Simulation summary

Within PBEsol, Br3Cl3CsIn2Y in P1 is found to have a relative permittivity εr (electronic contribution, averaged over directions) of 3.722 and a static refractive index n(0) averaged over directions of 1.929.
Within r2SCAN+rVV10, AuGa2Ti in P4/mmm (remark: doubtful: it includes the strain energy of another functional's geometry) is found to have a heat of formation of -0.4 eV atom⁻¹.
Within r²SCAN, PdRh5 in P4/mmm is found to have a mass per unit volume of 12.35 g/cm3, an average distance from each atom to its closest neighbor of 2.670 Å, a unit-cell edge length a of 2.697 Å, a unit-cell parameter c of 11.48 Å and a mean bond length between the Pd site and its 12 nearest neighbours of 2.734 Å.
Within r²SCAN, AgK3Se4Zn2 in Cm is found to have a theoretical energy gap of 1.9 eV.